We ran SevenNet-0 (machine-learned potential) on ZnPt2In [Cmcm] (remark: without LO-TO splitting) and found that its highest zone-center phonon is 176 cm-1.
When GaBP2 [P3m1] is calculated with PET-OMAD-S+D3(BJ) (machine-learned potential) (remark: without LO-TO splitting), the highest zone-center phonon is 733 cm-1.
When Sn4CdTe5 [I4, tetragonal] (lattice parameters set to Sn4GeTe5 values) is calculated with GGA-PBEsol (remark: without LO-TO splitting), the highest zone-center phonon is 111 cm-1.
We ran GGA-PBEsol on NaAgF6 [R-3, rhombohedral] (uniaxial ε_[1-100] = +2%, ε⊥ = 0) (remark: without LO-TO splitting) and found that its highest zone-center phonon is 622 cm-1.